DFT results

CoRuPt2Ni3 (Imm2)
functional: r2SCAN+rVV10
density of states within about 0.4 eV of the Fermi level: 1.105 states/eV per atom
spin polarisation near the Fermi level: -40.02 %
largest spin moment on one atom: 2.152 μB

Ti2Ru (Cmcm)
functional: HISS
density of states within about 0.4 eV of the Fermi level: 0.490 states/eV per atom

SrPdZnGa (R3m), neutral Pd-on-Ga antisite, 32-atom cell
functional: vdW-DF2
density of states within about 0.4 eV of the Fermi level: 0.480 states/eV per atom

Hf2Zn3Ga (Pmm2), substitutional tin on the zinc site (Sn(Zn)) (next to 2 Ga and 1 Zn), site fraction 1/18
functional: r2SCAN
density of states within about 0.4 eV of the Fermi level: 0.371 states/eV per atom